First-principles data

Crystal; Symmetry; Case; Theory; Remark; Result; measured
LiCdPtSn; F-43m, No. 216; on the lattice of LiMgPtSn; PET-MAD-S 1.6 (machine-learned potential); without LO-TO splitting; ω_max(Γ) 327 1/cm; -
InGaZnO4; R3m, No. 160; -; r²SCAN+rVV10; -; theoretical VBM–CBM gap 1.70 eV; InGaZnO4 (R-3m): band gap 3.5 eV (single crystal)